Calculated properties

According to DFT (r2SCAN), the amorphous Ta₀.₆Dy₀.₄O₂.₁/GaN interface (remark: a learned potential made the glass) has an insulator mass density ρ of 7.640 g cm⁻³ and an ε∞ of the gate dielectric of 3.788.
According to DFT (r2SCAN), the amorphous Y₀.₉Ti₀.₁O₁.₅₅/4H-SiC interface (remark: a learned potential made the glass) has an insulator mass density ρ of 4.895 g cm⁻³ and an ε∞ of the gate dielectric of 3.899.
At the DFT (r2SCAN) level, the amorphous Hf₀.₉Nd₀.₁O₁.₉₅/4H-SiC interface (remark: a learned potential made the glass) shows an insulator mass density ρ of 8.697 g cm⁻³ and an ε∞ of the gate dielectric of 4.081.
At the DFT (r2SCAN) level, the amorphous Mg₀.₈Sc₀.₂O₁.₁/GaN interface (remark: a learned potential made the glass) shows an insulator mass density ρ of 3.149 g cm⁻³ and an ε∞ of the gate dielectric of 3.181.
According to DFT (r2SCAN), the amorphous Ga₀.₇Zr₀.₃O₁.₆₅/Si interface (remark: a learned potential made the glass; this method failed its lab check) has an insulator mass density ρ of 5.036 g cm⁻³ and an ε∞ of the gate dielectric of 3.700.
At the DFT (r2SCAN) level, the amorphous Mg₀.₉Ta₀.₁O₀.₇N₀.₃/InGaAs₂ interface (remark: a learned potential made the glass; this method failed its lab check) shows an insulator mass density ρ of 3.796 g cm⁻³ and an ε∞ of the gate dielectric of 3.619.
At the DFT (r2SCAN) level, the amorphous La₀.₈Mg₀.₂O₁.₄/Ga₂AsSb interface (remark: a learned potential made the glass; this method failed its lab check) shows an insulator mass density ρ of 5.582 g cm⁻³ and an ε∞ of the gate dielectric of 3.969.
According to DFT (r2SCAN), the amorphous Ga₀.₉Y₀.₁O₀.₉₁N₀.₃₉/1L WSe₂ interface (remark: a learned potential made the glass; this method failed its lab check) has an insulator mass density ρ of 5.179 g cm⁻³ and an ε∞ of the gate dielectric of 4.160.
At the DFT (r2SCAN) level, the amorphous Zr₀.₆Y₀.₄O₁.₈/1L MoS₂ interface (remark: a learned potential made the glass; this method failed its lab check) shows an insulator mass density ρ of 5.144 g cm⁻³ and an ε∞ of the gate dielectric of 4.191.
At the DFT (r2SCAN) level, the amorphous Ge₀.₆Mg₀.₄O₁.₆/4H-SiC interface (remark: a learned potential made the glass) shows an insulator mass density ρ of 3.734 g cm⁻³ and an ε∞ of the gate dielectric of 2.786.
At the DFT (r2SCAN) level, the amorphous HfSnO₄/GaN interface (remark: a learned potential made the glass) shows an insulator mass density ρ of 7.549 g cm⁻³ and an ε∞ of the gate dielectric of 4.040.
At the DFT (r2SCAN) level, the amorphous CaSiO₃/4H-SiC interface (remark: a learned potential made the glass) shows an insulator mass density ρ of 2.652 g cm⁻³ and an ε∞ of the gate dielectric of 2.563.
At the DFT (r2SCAN) level, the amorphous Ga₀.₇Al₀.₃O₁.₀₉N₀.₂₇/GaN interface (remark: a learned potential made the glass) shows an insulator mass density ρ of 4.457 g cm⁻³ and an ε∞ of the gate dielectric of 3.575.
At the DFT (r2SCAN) level, the amorphous Ga₀.₉Y₀.₁O₁.₅/4H-SiC interface (remark: a learned potential made the glass) shows an insulator mass density ρ of 4.998 g cm⁻³ and an ε∞ of the gate dielectric of 3.418.
At the DFT (r2SCAN) level, amorphous Lu0.6La0.4O1.5 on 4H-SiC (remark: a learned potential made the glass) shows an insulator mass density ρ of 7.751 g cm⁻³ and an ε∞ of the gate dielectric of 3.856.
At the DFT (r2SCAN) level, amorphous ScTaO4 on GaAs (remark: a learned potential made the glass; this method failed its lab check) shows an insulator mass density ρ of 5.611 g cm⁻³ and an ε∞ of the gate dielectric of 3.879.
At the DFT (r2SCAN) level, the amorphous B₀.₉Dy₀.₁O₁.₅/4H-SiC interface (remark: a learned potential made the glass) shows an insulator mass density ρ of 2.314 g cm⁻³ and an ε∞ of the gate dielectric of 2.149.
According to DFT (r2SCAN), the amorphous Mg₀.₆Al₀.₄O₁.₂/Si interface (remark: a learned potential made the glass; this method failed its lab check) has an insulator mass density ρ of 2.823 g cm⁻³ and an ε∞ of the gate dielectric of 2.707.
At the DFT (r2SCAN) level, amorphous Si0.6Sr0.4O0.97N0.42 on 4H-SiC (remark: a learned potential made the glass) shows an insulator mass density ρ of 3.364 g cm⁻³ and an ε∞ of the gate dielectric of 2.892.
According to DFT (r2SCAN), amorphous Si0.6Zr0.4O2 on Si (remark: a learned potential made the glass; this method failed its lab check) has an insulator mass density ρ of 3.211 g cm⁻³ and an ε∞ of the gate dielectric of 2.837.
At the DFT (r2SCAN) level, the amorphous MgO/1L MoTe₂ interface (remark: a learned potential made the glass; this method failed its lab check) shows an insulator mass density ρ of 2.906 g cm⁻³ and an ε∞ of the gate dielectric of 2.899.
At the DFT (r2SCAN) level, amorphous Ta0.9Sr0.1O1.71N0.43 on InP (remark: a learned potential made the glass; this method failed its lab check) shows an insulator mass density ρ of 7.334 g cm⁻³ and an ε∞ of the gate dielectric of 4.544.
At the DFT (r2SCAN) level, the amorphous Zr₀.₆La₀.₄O₁.₈/Si₃Ge interface (remark: a learned potential made the glass; this method failed its lab check) shows an insulator mass density ρ of 5.689 g cm⁻³ and an ε∞ of the gate dielectric of 4.387.
At the DFT (r2SCAN) level, the amorphous La₀.₅Ta₀.₅O₁.₇₁N₀.₁₉/InAs interface (remark: a learned potential made the glass; this method failed its lab check) shows an insulator mass density ρ of 6.932 g cm⁻³ and an ε∞ of the gate dielectric of 4.232.